{"formula": "Sn substituting for Ni at the Σ9 (221)[1-10] symmetric tilt grain boundary in CsCl-type NiAl", "case": "4.06 solute atoms per nm²", "xc": "r²SCAN", "remark": "a lower structure may exist", "shortest Sn–Ni interatomic distance [Å]": 2.53, "shortest Sn–Al interatomic distance [Å]": 2.64, "Bader charge on the tin solute [e]": -0.78, "dilation normal to the GB plane relative to the clean GB [Å]": 0.62}